In2AlP2As (#119); GGA-PBEsol; electron band mass: 0.08 m0
GeSb2Se4 (#160); LDA (remark: doubtful: the gap is so narrow that the bands may be inverted); electron band mass: 0.15 m0
fluorite CdF2 (#225), under uniaxial strain of -4.5% in the [110] direction; WC; electron band mass: 0.38 m0 [measured: unstrained CdF2 (Fm-3m): electron mass 0.4 m_e]
ZnCdP2S6, sheet; GLLB-SC; electron band mass: 0.29 m0
YInAl2O6 (R32); AM05; electron band mass: 0.35 m0
Pb2SbTaO6 (#38); AM05; electron band mass: 0.52 m0
CdPbSSe (#160), (0001) biaxial strain, ε = +1.5%; rev-vdW-DF2; electron band mass: 0.22 m0
Ba3Pb3Nb4S16 (C2/m); GGA-PBEsol; electron band mass: 0.83 m0
Hf2GeSiO8 (Pm); GGA-PBE; electron band mass: 0.47 m0
ordered Si0.5Ge0.5 (#11), (001) biaxial strain, ε = +1.2%; GFN1-xTB (tight binding) (remark: doubtful: the gap is so narrow that the bands may be inverted); electron band mass: 0.20 m0
Mg3SSeTe (#156), under uniaxial strain of +1% in the [11-20] direction, other dimensions fixed; GGA-PBE; electron band mass: 0.21 m0
ordered Cd0.8Hg0.2S (#186); PBE+D3; electron band mass: 0.09 m0
ordered Ba0.5Sr0.5ZrO3 (#44), at 20 GPa; GGA-PBEsol; electron band mass: 0.65 m0
Al2NP (#187); LDA; electron band mass: 0.17 m0
InB2P3 (#146), (11-20) biaxial strain, ε = +2%; GGA-PBE (remark: doubtful: the gap is so narrow that the bands may be inverted); electron band mass: 0.41 m0
SnHfGe2O8 (#35), (010) biaxial strain, ε = -1.2%; LDA; electron band mass: 0.29 m0
GaNaSiO4 (#24), at 3 GPa; r²SCAN; electron band mass: 0.42 m0
Sc2BiLaO6 (#164); r²SCAN; electron band mass: 0.53 m0
SnGe4Si7 (Cm), +2.25% uniaxial strain along [010]; mBJ; electron band mass: 0.34 m0
rock-salt SrTe (#225), (001) biaxial strain, ε = -0.8%; GGA-PBEsol (remark: doubtful); electron band mass: 0.32 m0
ordered Mg0.5Zn0.5Se0.5Te0.5 (#160); GLLB-SC; electron band mass: 0.15 m0
AlSb (F-43m), -4.5% biaxial strain in the (001) plane, other dimensions held; GGA-PBE; electron band mass: 0.30 m0 [measured: unstrained AlSb (F-43m): electron mass 0.39 m_e (300 K)]
Hf2SiN4 (#122), (001) biaxial strain, ε_∥ = +2.4%, ε_⊥ = 0; GGA-PBE; electron band mass: 0.66 m0
ordered Cd2PbS2.5Te0.5 (#156); revPBE; electron band mass: 0.29 m0